[r²SCAN] ordered Cd0.125Zn0.875Se(110) slab [F-43m], CdZn3Se4-terminated, with Se beneath, from the bulk band edges: E_vac − E_VBM = 5.9 eV
[HSE] V2P4S13(10-1) slab [P-1], terminated by 7 S, with 2 S beneath, from the bulk band edges: E_vac − E_VBM = 6.7 eV
[HSE] C7H7LaN2O8 [P-1], (01-1) surface, ending in O over H (out of HN), CH, O (out of HO), half a plane of C, CO, H (out of HO), N (out of HN), N and C, from the bulk band edges: E_vac − E_VBM = 8.6 eV
[r²SCAN] dipotassium chromate(001) slab [Pnma], K-terminated, with 2 O beneath, from the bulk band edges: E_vac − E_VBM = 5.8 eV
[r2SCAN+rVV10] wurtzite zinc telluride(10-10) slab [P63mc], ZnTe-terminated, with ZnTe beneath, from the bulk band edges: E_vac − E_VBM = 5.3 eV; vs experiment: ZnTe (cubic): ionisation energy = 5.76 eV (298 K, photoelectric threshold)
[HSE] copper diphosphide(001) slab [P21/c], CuP-terminated, with P beneath, from the bulk band edges: E_vac − E_VBM = 5.4 eV
[HSE] ordered CuAlTe0.5S1.5(20-1) slab [C2], S-terminated, with Al beneath, from the bulk band edges: E_vac − E_VBM = 6.2 eV
[r2SCAN+U] Ni9O10(2-21) slab [P-1], O-terminated, with Ni9O8 beneath, from the bulk band edges: E_vac − E_VBM = 5.3 eV
[r²SCAN] Ca6GaN5(0001) slab [P63/mcm], terminated by a half-occupied layer of Ca, with 2 N beneath, from the bulk band edges (remark: The ionisation energy lies outside the usual range, so it may be wrong): E_vac − E_VBM = 2.5 eV
[r²SCAN] Ag3PO4 [P-43n], (211) surface, ending in O over Ag, from the bulk band edges: E_vac − E_VBM = 6.5 eV
[r²SCAN] barium platinate(10-10) slab [P63mc], Ba-terminated, with O beneath, from the bulk band edges: E_vac − E_VBM = 3.7 eV
[HSE] zinc carbodiimide(100) slab [I-42d], Zn-terminated, with CN2 beneath, from the bulk band edges: E_vac − E_VBM = 6.8 eV
[HSE] Ag5BiO4(010) slab [P21/c], terminated by a half-occupied layer of Ag, with O beneath, from the bulk band edges: E_vac − E_VBM = 5.2 eV
[r²SCAN] α-trilithium hexahydroaluminate(11-20) slab, terminated by a half-occupied layer of Li, with 2 H beneath, from the bulk band edges: E_vac − E_VBM = 4.8 eV
[HSE] rubidium nickel tribromide(11-20) slab [P63/mmc], terminated by a half-occupied layer of RbNiBr, with Br beneath, from the bulk band edges: E_vac − E_VBM = 6.5 eV
[HSE] AgAl5S8(110) slab [F-43m], terminated by S (out of AlS2), with AlS (out of AlS2) and AgAl3S4 beneath, from the bulk band edges: E_vac − E_VBM = 6.2 eV